First-principles data

Pt3PdCoNiSi3Ge3 [P1], 2 + 2 superlattice by r²SCAN => density 10.85 g/cm³, mean distance to the nearest neighbour 2.403 Å, lattice constant a 4.963 Å, lattice constant b 6.720 Å, lattice constant c 10.20 Å, mean distance from Si to its 6 nearest neighbours 2.467 Å
RhCo$_{4}$ [I4/m] by r²SCAN => density of states within about 0.4 eV of the Fermi level 0.837 states/eV per atom, spin polarisation near the Fermi level -67.57 %, largest spin moment on one atom 1.941 μB
Sc$_{4}$ZrTiO$_{2}$ [P$\bar{6}$m2], 1 + 1 superlattice by SevenNet-l3i5 (machine-learned potential) (remark: doubtful: it relaxed to a cell whose proportions differ from the given one's by over 8%) => shear modulus (Hill average) 27.77 GPa, Young's modulus (Hill average) 79.01 GPa, highest zone-centre vibration of the computed cell 551.6 cm⁻¹, Poisson's ratio (Hill average) 0.423
Y2MoO2 [I4/mmm] by SevenNet-0 (machine-learned potential) => shear modulus (Hill average) 16.09 GPa, Young's modulus (Hill average) 44.56 GPa, elastic constant C11 145.6 GPa, elastic constant C12 95.22 GPa, elastic constant C13 23.57 GPa, elastic constant C33 73.07 GPa
Re$_{2}$S$_{2}$SeTe [P3m1] by LDA => density of states within about 0.4 eV of the Fermi level 0.815 states/eV per atom
BaCa$_{2}$SnO [P4/mmm] by MACE-MPA-0+D3(BJ) (machine-learned potential) => elastic constant C44 30.14 GPa, highest zone-centre vibration of the computed cell 265.7 cm⁻¹, Poisson's ratio (Hill average) 0.239, longitudinal speed of sound in a polycrystal 4.602 km/s, transverse speed of sound in a polycrystal 2.693 km/s, elastic Debye temperature 301.1 K
ZrTiSi$_{2}$O$_{8}$ [I$\bar{4}$m2], 1 + 1 superlattice by HSE (remark: doubtful) => mean electron effective mass 3.73 m_e
AgInSeS [R3m], 1 + 1 superlattice by GGA-PBEsol => volume 20 Å³/atom